At the PBE level, In5GaSb6 (space group C2/m) shows a volume per atom of 28.3 Å3/atom.

According to PBE+U, Rb6NiGe2O8 (space group P-1) has a volume per atom of 21.0 Å3/atom.